DFT results

1. amorphous InGaZnO4, O atom (bonded to 1 In and 2 Ga; to 1 In, 2 Ga and 1 Zn without the defect; 2.75 Å from the defect) at an O vacancy holding two H (charge 0; as two H on metals; the missing O was bonded to 1 In, 1 Ga and 1 Zn; nearest metals Ga at 1.9 Å, Zn at 2.3 Å, In at 2.5 Å, Ga at 2.8 Å and Ga at 3.1 Å): DFT-r2SCAN (remark: not checked against measurements; a learned potential made the glass; includes a lasting rearrangement of the glass; with the core hole its sign may differ) O 1s binding energy shift in the initial-state approximation, relative to the O mean in the pristine film -0.53 eV, initial-state O 1s core-level binding energy shift relative to the same atom in the defect-free structure -0.32 eV
2. α-quartz SiO2(0001) with 9.7 F per nm², etch step (*O)2SiF2 + HF(g) → (*O)SiF3 + *OH (HF breaking the Si-O back bond), 1.44 nm² cell: r²SCAN+rVV10 ZPE correction to the activation energy from the adsorbed state -0.06 eV, zero-point energy correction to the TS energy with respect to the isolated reactants 0.01 eV, ΔE_ZPE of adsorption into the pre-reaction state 0.06 eV, ZPE correction to the reaction energy (separated reactants → product) 0.09 eV
3. F-containing amorphous HfO2 (restructured, HF uptake of 6.7 molecules nm⁻²), surface area of 1.20 nm² per cell: r²SCAN+rVV10 (remark: a rebuilt layer, which a real surface needn't reach; one patch of a glass that a learned potential made) mean Bader charge per added hydrogen atom bonded to 1 O 0.65 e, average H–O distance for added H with 1 bonded O neighbours 0.980 angstrom